DFT results

According to GW (G0W0@PBE), orthorhombic perovskite BTO has a computed Eg of 3.73 eV. Experiment gives BaTiO3 (P4mm) a band gap of 3.3 eV (n-type).
At the HSE06 level, La2HfN2S2 in P-6m2, No. 187 shows a computed Eg of 0.92 eV.